Task: estimate the r2SCAN+rVV10 result for KTc2O2F9 (P2/c, monoclinic).
Answer: theoretical Eg (direct) 1.47 eV